With r2SCAN meta-GGA, we obtain for Dy2CN2O2 (space group P-3m1) a volume of 14.0 Å³ per atom. Calculations on ScTiP (space group #129) with TPSS yield a volume of 16.5 Å³ per atom. With r2SCAN meta-GGA, we obtain for BaCa4Cd (space group #123) (ε_biax = +3% in the (001) plane) a volume of 42.1 Å³ per atom. Calculations on CaBi2O6 (space group P-31m) with r2SCAN meta-GGA yield a volume of 14.7 Å³ per atom. With r2SCAN meta-GGA, we obtain for Zr3PtAl3Ge2 (space group #189) a volume of 17.6 Å³ per atom. With r2SCAN meta-GGA, we obtain for HgAl4As4S (space group #160) a volume of 23.4 Å³ per atom. Calculations on WAlSe4 (space group #65) with r2SCAN+SOC yield a volume of 22.5 Å³ per atom. With r2SCAN meta-GGA, we obtain for BaSrZnTeO6 (space group #8) a volume of 13.1 Å³ per atom.